Task: estimate the DFT-LDA result for HgCdTe2 (I-42d, no. 122) (remark: doubtful: the k-mesh, or the interpolation on it, may be too coarse).
Answer: elastic modulus C44 17.34 GPa, ν_H 0.387, longitudinal wave velocity of the polycrystalline aggregate 3.036 km s⁻¹, polycrystalline transverse sound velocity 1.304 km s⁻¹ and Debye temperature Θ_D from the average sound velocity 136.1 K

Q: What does DFT-LDA give for the (100) surface plane of Sc2S2Se (I-4m2, no. 119) (3.8 Å film)?
A: The surface energy is 0.65 J/m2.

Q: What does HSE give for the (110) surface plane of anatase (TiO2) (6.7 Å film)?
A: The electron affinity is 3.81 eV.
Experiment gives TiO2 (anatase, I41/amd) an electron affinity of 4.1 eV (conduction band minimum relative to vacuum).

Task: estimate the MACE-MPA-0 (machine-learned potential) result for Au substituting for Pt in half-Heusler ScPtSb (F-43m) (1 in 8).
Answer: substitution energy 1.51 eV